Calculated properties

Calculations on interstitial H in amorphous In-Ga-Zn-O with an In:Ga:Zn atomic ratio of 1:1:2 (model 6 (162 atoms/cell)) with DD-PBE0 (remark: a learned potential made the glass; not checked against measurements) yield a transition level below conduction band (+1/-1, between each charge's most stable site, counting only the hydride at -1) of -0.37 eV and a transition level below conduction band (+1/-1, between each charge's most stable site) of -0.13 eV.
With DFT-r2SCAN, we obtain for a substitutional fluorine impurity (F_O) in an amorphous oxide of In and Zn in the atomic ratio 5:1 (on a threefold-coordinated O site with In neighbors at 2.04, 2.06 and 2.08 Å in the pristine host) (remark: a learned potential made the glass; not checked against measurements; one site in one model; the ion has left its site, so it's more like an interstitial near a neutral vacancy; in a larger cell the conduction band may take its electrons; a lower form of another sort isn't counted) a transition level below conduction band (+1/-1) of -0.87 eV.
Calculations on interstitial O in amorphous Ga2O3 (at a site where it rests at charge 0 as a peroxide ion, with O bonded to Ga at 1.89 Å, Ga at 2.02 Å, and O bonded to Ga at 1.88 Å, Ga at 2.05 Å) with HSE06 (relaxed in HSE06) (remark: a learned potential made the glass; not checked against measurements, and a related check on crystals missed; the RPA puts such levels lower in energy; one site in one model) yield a transition level below conduction band (0/-2) of 1.73 eV.
Calculations on interstitial O in amorphous In-Ga-Zn-O with an In:Ga:Zn atomic ratio of 3:1:2 (site relaxing to a peroxide at q = 0, d(O–Ga) = 1.92 Å and d(O–Zn) = 1.98 Å on the first O, d(O–Ga) = 2.02, 2.09 Å on the second) with DD-PBE0 (remark: a learned potential made the glass; not checked against measurements, and a related check on crystals missed; one site in one model) yield a transition level below conduction band (0/-2) of 0.91 eV and a transition level above valence band (0/-2) of 2.03 eV.
With HSE06 (relaxed in HSE06), we obtain for F on O's site in amorphous In-Ga oxide (In:Ga = 1:1) (at an O site originally bonded to Ga at 1.84 Å, In at 2.02 Å, In at 2.21 Å) (remark: a learned potential made the glass; not checked against measurements; one site in one model) a transition level below conduction band (+1/-1) of -0.57 eV.
With HSE06 (relaxed in HSE06), we obtain for a substitutional nitrogen impurity (N_O) in an amorphous oxide of In and Zn in the atomic ratio 1:2 (in place of an O atom that was bonded to four In atoms at 2.11, 2.13, 2.26 and 2.32 Å) (remark: a learned potential made the glass; not checked against measurements, and a related check on crystals missed; one site in one model; includes a lasting rearrangement of the glass) a transition level below conduction band (+1/0) of 0.03 eV, a transition level above valence band (+1/-1) of 1.51 eV and a transition level above valence band (+1/0) of 2.10 eV.
Calculations on interstitial H in amorphous In-Ga-Zn-O with an In:Ga:Zn atomic ratio of 2:3:1 (sample mean) with HSE06 (relaxed in HSE06) (remark: a learned potential made the glass; not checked against measurements; the RPA puts such levels lower in energy; some of its traps are shallow in r2SCAN, and may ionise in a larger cell) yield a transition level below conduction band (+1/-1, between each charge's most stable site) of -0.48 eV.
With DD-PBE0, we obtain for F on O's site in amorphous InGaZnO4 of low density (4.75 g/cm³) (at an O site originally bonded to Ga at 1.81 Å, In at 2.05 Å, In at 2.21 Å) (remark: a learned potential made the glass; not checked against measurements; one site in one model; may include the glass's own relaxation) a transition level below conduction band (+1/-1) of 0.29 eV.
With DFT-r2SCAN, we obtain for H interstitial in amorphous In-Zn-O (In:Zn = 1:3) (model 3 (153 atoms/cell)) (remark: a learned potential made the glass; not checked against measurements; the RPA puts such levels lower in energy) a transition level below conduction band (+1/-1, between each charge's most stable site, counting only the hydride at -1) of -1.42 eV.
Calculations on O interstitial in amorphous In-Zn-O (In:Zn = 1:1) (mean value over the sites) with DFT-HSE06 (remark: a learned potential made the glass; not checked against measurements, and a related check on crystals missed; the RPA puts such levels lower in energy) yield a transition level below conduction band (0/-2) of 0.56 eV.
Calculations on N on O's site in amorphous In-Ga-Zn oxide (In:Ga:Zn = 5:1:6) (at an O site originally bonded to In at 2.03 Å, Zn at 2.05 Å, In at 2.09 Å, Zn at 2.44 Å) with DFT-r2SCAN (remark: a learned potential made the glass; not checked against measurements, and a related check on crystals missed; the RPA puts such levels lower in energy; one site in one model) yield a transition level below conduction band (+1/-1) of 0.15 eV.
With HSE06 (relaxed in HSE06), we obtain for nitrogen substituting for oxygen in amorphous indium gallium zinc oxide (In:Ga:Zn = 1:1:4) (in place of an O atom that was bonded to four Zn atoms at 1.94, 1.99, 2.01 and 2.02 Å) (remark: a learned potential made the glass; not checked against measurements, and a related check on crystals missed; one site in one model; may include the glass's own relaxation; includes a lasting rearrangement of the glass) a transition level below conduction band (+1/0) of 0.76 eV, a transition level above valence band (+1/-1) of 1.68 eV and a transition level above valence band (+1/0) of 1.67 eV.